Simulation summary

Q: What does r2SCAN+rVV10 give for Rb2TcI4Cl2 (space group C2/m)?
A: The nearest-neighbour bond length d(Tc–Cl) is 2.36 Å, the nearest-neighbour bond length d(Tc–I) is 2.75 Å and the nearest-neighbour bond length d(Rb–Cl) is 3.35 Å.

Q: What does r2SCAN give for InHfS₂ (space group #160)?
A: The lightness (L*) is 53, the CIELAB a* (+ red, − green) is 33, the CIE b* is -23 and the chroma C* is 40.

Task: estimate the r2SCAN result for Nb₆NiRh (space group #200).
Answer: formation energy from the elements -0.19 eV per atom

Q: What does r2SCAN give for B2AsP (space group I-42d)?
A: The splitting of the top two valence bands is 0.00 eV.

Task: estimate the r2SCAN result for HfRhAl (space group #62).
Answer: mean Bader atomic volume of hafnium 14.8 Å³, mean Bader atomic volume of rhodium 27.2 Å³ and mean Bader atomic volume of aluminum 8.4 Å³

Task: estimate the r2SCAN result for SrRuO₃ (space group #11).
Answer: b-axis hole effective mass 0.89 m0 and hole effective mass along a 4.9 m0

Task: estimate the HSE06 result for MnU₂O₂Se₃ (space group #139).
Answer: calculated VBM–CBM gap 0.00 eV

Q: What does r2SCAN give for MgGa₄Al₄ (space group #139)?
A: The stiffness matrix element C11 is 95.7 GPa, the stiffness matrix element C12 is 57.5 GPa, the stiffness matrix element C13 is 57.9 GPa, the stiffness matrix element C33 is 80.8 GPa, the stiffness matrix element C44 is 19.3 GPa and the stiffness matrix element C66 is 20.3 GPa.

Q: What does r2SCAN give for Hf3AlCN (space group P-3m1)?
A: The zz component of the N electric-field-gradient tensor in its principal axis system is -0.59 ×10²¹ V/m², the asymmetry parameter of the electric field gradient at N is 0.00, the magnitude of e²qQ/h at the N site is 0.294 MHz and the maximum nitrogen nuclear quadrupole resonance (NQR) frequency is 0.220 MHz.

Q: What does r2SCAN give for ScNi₂Si (space group #194)?
A: The lightness (L*) is 70, the CIELAB a* (+ red, − green) is 1, the CIE b* is -3 and the chroma C* is 3.

Task: estimate the r2SCAN+rVV10 result for SrCa5P4 (space group C2/m).
Answer: volume per atom 27.2 Å^3/atom

Task: estimate the r2SCAN result for Mg2CuGa8 (space group P4/mmm).
Answer: volume per atom 17.3 Å^3/atom

Task: estimate the r2SCAN shifted to the HSE06 gap result for RhSbO₄ (space group #109).
Answer: zero-frequency electronic refractive index 2.38, high-frequency dielectric constant 5.65, refractive index n (λ = 589 nm) 2.53, long-wavelength birefringence 0.185, birefringence value (Δn) at λ = 589 nm 0.178 and energy at which direct absorption first reaches 1 per micrometre 2.63 eV

Task: estimate the r2SCAN+rVV10 result for Sr₃ScZr₂As₆ (space group #12).
Answer: average net Bader charge per Sr atom 1.39 e, average net Bader charge per Sc atom 1.68 e, average net Bader charge per Zr atom 1.83 e and average net Bader charge per As atom -1.59 e

Task: estimate the r2SCAN result for Y3CoGe7 (space group Amm2).
Answer: imaginary part of the interband dielectric function at 3 eV 16 and imaginary part of the interband dielectric function at 5 eV 8.7

Task: estimate the r2SCAN result for BaPd₃Ge (space group #74).
Answer: Ba 5d projected DOS at the Fermi level (states/eV per Ba atom) 0.23, Pd 4d projected DOS at the Fermi level (states/eV per Pd atom) 0.25, Ge 4s projected DOS at the Fermi level (states/eV per Ge atom) 0.035 and Ge 4p projected DOS at the Fermi level (states/eV per Ge atom) 0.76

Q: What does r2SCAN give for L12 ZrAl₃?
A: The unscreened Drude plasma energy is 6.80 eV, the lowest bulk plasmon energy is 16.40 eV, the plasmonic figure of merit −ε′/ε″ at 633 nm is 0.00, the absorptance averaged over the solar spectrum in the opaque limit is 37 %, the light transmittance τv of a 10 nm layer is 31 % and the mean ε2 over 800–2500 nm (interband only, no Drude term) is 25.

Q: What does r2SCAN give for Sr₂Pt₃AuSb₄ (space group #115)?
A: The plasma frequency is 4.09 eV, the root-mean-square Fermi velocity is 6.62 ×10⁵ m/s, the ρλ is 21.3 ×10⁻¹⁶ Ω m², the min. plasma freq. is 3.23 eV, the maximum Drude plasma frequency is 4.46 eV and the resistivity scaling figure of merit ρλ for the best axis is 18.3 ×10⁻¹⁶ Ω m².

Q: What does r2SCAN+U+rVV10 give for (NH₄)₂Mn₃(P₂O₇)₂·2H₂O (space group #14)?
A: The electron effective mass me* at 19° to [10−1] is 0.48 m0, the me* along b is 0.49 m0 and the electron effective mass me* at 18° to [101] is 0.50 m0.

Q: What does r2SCAN give for ZrTa₅Nb₆ (space group #71)?
A: The volume per atom is 18.4 Å^3/atom.

Q: What does HSE06 give for OsI₂F₂ (space group #65)?
A: The calculated direct band gap is 1.66 eV.

Task: estimate the r2SCAN result for YHfRhIr (space group #216).
Answer: lightness (L*) 71, CIELAB a* (+ red, − green) 8, CIE b* 12 and chroma C* 14

Task: estimate the r2SCAN+U result for Cu₃MgO₄ (space group #25).
Answer: nearest-neighbour bond length d(Cu–O) 1.93 Å and nearest-neighbour bond length d(Mg–O) 2.01 Å

Task: estimate the r2SCAN result for LiInRh₄O₈ (space group #216).
Answer: K0 165 GPa